Simulation summary

Compound; Symmetry; Method; Result
Cu₂SrSiS₄; No. 23; r2SCAN meta-GGA; "mean Bader charge (Sr) 1.58 e; mean Bader charge (Cu) 0.46 e; mean Bader charge (Si) 2.68 e; mean Bader charge (S) -1.29 e"
VLaF₅; No. 15; r²SCAN+U; "mean Bader charge (La) 2.38 e; mean Bader charge (V) 1.64 e; mean Bader charge (F) -0.80 e"
SnPdY₂; No. 11; r2SCAN meta-GGA; "mean Bader charge (Y) 1.66 e; mean Bader charge (Pd) -1.75 e; mean Bader charge (Sn) -1.57 e"
Ba₆AsTe₂Cl₃; No. 12; r²SCAN+rVV10; "mean Bader charge (Ba) 1.29 e; mean Bader charge (As) -1.95 e; mean Bader charge (Te) -1.49 e; mean Bader charge (Cl) -0.94 e"